| formula | system | functional | ground-state Bader charge of Rh [e] | Bader atomic charge q(Rh) in the core-hole final state, hole charge counted [e] |
|---|---|---|---|---|
| uncovered (111) face of rhodium | surface Rh atom (bonded to 9 Rh, and to F of the adsorbate; 0.1 Å above the adsorbate-free surface's top heavy atom; one of 3 alike) beside intact adsorbed TiF4, surface concentration Γ = 1.01 nm⁻² | r2SCAN on r2SCAN+rVV10 geometries | 0.14 | 0.01 |